According to r2SCAN+rVV10 on r2SCAN geometries, cleavage through a sheet of Sn on Cu sites in the (110) plane of Cu (space group Fm-3m) (2.77 Sn per nm² or 1 per 4 primitive cells of the plane, neutral cell, cut between atomic planes 1.26 Å apart) (remark: not checked against measurements) has a change in rigid work of separation per Sn atom relative to the pure crystal of -1.39 eV, a maximum traction under rigid separation (estimated at the r2SCAN peak-traction opening) of 20.3 GPa and a relative change in peak traction compared with the pure crystal, estimated at the r2SCAN peak opening of -16.8 %.
At the r2SCAN level, cleavage along a (111) plane doped with Sn at Au sites in gold (space group #225) (Sn areal density 3.39 nm⁻², i.e. 1 per 4 in-plane primitive cells, uncharged cell, interlayer spacing 2.38 Å at the cut) (remark: not checked against measurements) shows a change in rigid work of separation per Sn atom relative to the pure crystal of -0.74 eV, a σ_max of the rigid traction–separation curve of 9.70 GPa and a relative change in peak traction with respect to the pure crystal of -24.9 %.